[Bi(C2H3N3)(H2O)7]³⁺ in aqueous solution (square antiprismatic, singlet, ligand bound by 1 ring N, protonated at ring N; ligand, in any protonation state: 1,2,4-triazole) was studied in B3LYP-D4/C-PCM with no outer waters, where its Bi–N(ring) distance equals 2.473 angstrom, its shortest Bi–Ow bond distance equals 2.508 angstrom and its length of the longest bismuth–water bond equals 2.602 angstrom.